{"formula": "Al2SbAs", "sg": "P-4m2", "case": "Fe on Al's site, an ordered alloy", "xc": "DFT-HSE06", "remark": "spin-orbit coupling matters here, and is left out; may be too deep; less sure for a partly filled d or f shell; this method missed its lab check", "(0/-) charge transition level above the VBM [eV]": 0.49, "(0/-) charge transition level below the CBM [eV]": 0.85}
{"formula": "titanium interstitial in amorphous Si3N4", "case": "mean over the most stable site of each cell", "xc": "DFT-r2SCAN", "remark": "not checked against measurements; a learned potential made the glass; the guest binds to a flaw of the glass in some cells", "(+/0) charge transition level above the VBM [eV]": 1.77}
{"formula": "4H-silicon carbide", "case": "(Cl_C–P_C) defect complex, ground-state configuration in each charge state", "xc": "DD-r2SCAN", "remark": "the pair may not be bound; its two charges lie on unlike sites or axes; not checked against measurements", "(+/0) charge transition level above the VBM [eV]": 2.64, "pressure derivative of the (+1/0) level position above the valence-band maximum [meV/GPa]": 6, "pressure coefficient of E_C − ε(+1/0) [meV/GPa]": -3}
{"formula": "α-aluminium oxide", "case": "Hg_Al center, N↑ − N↓ equivalent to 0 μB at q = -1 and 1 μB at q = -2", "xc": "DD-r2SCAN", "(-/2-) charge transition level above the VBM [eV]": 8.52, "(-/2-) charge transition level below the CBM [eV]": 1.63}